First-principles data

With RPA@r2SCAN, we obtain for V2SeS3H2 (space group Pm) an energy relative to the composition-weighted average of VSe2H and VS2H in their R3m forms of 4.2 meV atom⁻¹.
With r2SCAN+rVV10, we obtain for VSeSH (space group Pm, monoclinic) (remark: doubtful: it includes the strain energy of another functional's geometry) an energy relative to the composition-weighted average of VSe2H and VS2H in their R3m forms of -0.791 meV atom⁻¹.